| formula | symmetry | case | theory | result |
|---|---|---|---|---|
| CuPt-ordered Ga₂PAs | R3m | (0001) in-plane biaxial strain of +0.75% | GFN1-xTB (tight binding) | energy relative to the unstrained cell 1.013 meV/atom; mean in-plane stress, positive in tension 0.966 GPa |
| brookite TiO₂ | - | +3.6% shear deformation between [010] and [001] | DFT-LDA | energy relative to the unstrained cell 4.230 meV/atom; shear stress 3.600 GPa |
| MnIr₃ | Cmcm | (001) in-plane biaxial strain of +1% | PET-OMat-S (machine-learned potential) | energy relative to the unstrained cell 2.782 meV/atom; mean in-plane stress, positive in tension 2.846 GPa |
| InGaSe₂ | I222 | +3.6% (001) biaxial strain, out-of-plane dimension fixed | PET-OMAD-S (machine-learned potential) | energy relative to the unstrained cell 14.47 meV/atom; mean in-plane stress, positive in tension 2.390 GPa |
| Ti₂TaNbO₈ | Pm | (100) in-plane biaxial strain of +0.8% | PET-OMat-S (machine-learned potential) | energy relative to the unstrained cell 1.226 meV/atom; mean in-plane stress, positive in tension 2.083 GPa |
| Li2TaNbO6 | C2 | +1.5% uniaxial strain along [010], other dimensions held | MACE-MPA-0 (machine-learned potential) | energy relative to the unstrained cell 1.619 meV/atom; uniaxial stress, positive in tension 2.720 GPa |
| CdHgZn₂S₄ | P3m1 | (0001) in-plane biaxial strain of +2.4% | Stillinger-Weber (force field) | energy relative to the unstrained cell 11.38 meV/atom; mean in-plane stress, positive in tension 3.336 GPa |
| In₃GaTe₂Se₂ | P3m1 | +2% strain along [11̄00], no Poisson relaxation | PBE+D3(BJ) | energy relative to the unstrained cell 1.946 meV/atom; uniaxial stress, positive in tension 1.200 GPa |